First-principles data

[r2SCAN+rVV10] amorphous SiO₂ with 4.1 OH/nm², reaction O-H* + Mo(PhEt)2 → O-Mo(PhEt)(PhEt·H)* (Mo(PhEt)2 = bis(ethylbenzene)molybdenum) at a full inhibitor layer of trimethoxy(propyl)silane (bound by Si(nPr)(OMe)3 + H* → SiC5H13O2* + CH4O; 2.8 per nm²), 1.45 nm² cell (remark: not checked against measurements; one patch of a glass that a learned potential made; the slab has a lower form): ΔE, separated reactants → adsorbed products = 2.37 eV